{"compound": "AuGa4Ir3Y2", "space_group": "P-4m2", "method": "r2SCAN", "field gradient Vzz (Y) [×10²¹ V/m²]": 5.98, "field gradient's asymmetry (Y)": 0.16}
{"compound": "CsRb2Ge2Br7", "space_group": "C2/m", "method": "r²SCAN+rVV10", "mean electron effective mass [m_e]": 0.27}
{"compound": "Cs6HgS4", "space_group": "P6_3mc", "method": "r²SCAN+rVV10", "nearest neighbours (Hg–S) [Å]": 2.64, "nearest neighbours (Cs–S) [Å]": 3.39}
{"compound": "Ba2O6PdTa", "space_group": "Fm-3m", "method": "HSE06", "sizes of the largest moments within atomic spheres (Pd) [μB]": 0.67}
{"compound": "C10H24CdCl2N4S2", "space_group": "P-1", "method": "r²SCAN+rVV10", "energy above hull [meV/atom]": 109, "cohesive energy [eV/atom]": 4.06, "density [g/cm³]": 1.69}
{"compound": "BaInLaO4", "space_group": "P2_1/c", "method": "HSE06", "calculated least direct gap [eV]": 4.30, "calculated band gap with spin-orbit coupling [eV]": 4.22}
{"compound": "IrMg8Rh2", "space_group": "C2/m", "method": "r2SCAN", "states at the Fermi level [per eV per atom]": 0.31}
{"compound": "Cl6Cs2Rh", "space_group": "Fm-3m", "method": "r²SCAN+rVV10", "nearest neighbours (Rh–Cl) [Å]": 2.33, "nearest neighbours (Cs–Cl) [Å]": 3.57}
{"compound": "Hf4LaN6", "space_group": "Cmcm", "method": "r2SCAN", "reflectance (450 nm) [%]": 24, "reflectance (550 nm) [%]": 18, "reflectance (633 nm) [%]": 14, "reflectance (650 nm) [%]": 13}
{"compound": "Ba2YInTe5", "space_group": "Cmc21", "method": "r²SCAN+rVV10", "mean Bader basin volume (Ba) [Å³]": 28.7, "mean Bader basin volume (Y) [Å³]": 16.8, "mean Bader basin volume (In) [Å³]": 23.2, "mean Bader basin volume (Te) [Å³]": 45.8}
{"compound": "GaInTe", "space_group": "P3m1", "method": "r²SCAN+rVV10", "calculated band gap with spin-orbit coupling [eV]": 0.00}
{"compound": "Ca3CuIr", "space_group": "Pmmn", "method": "r2SCAN", "elastic constant (C44) [GPa]": 6.8, "elastic constant (C55) [GPa]": 24.2, "elastic constant (C66) [GPa]": 38.1}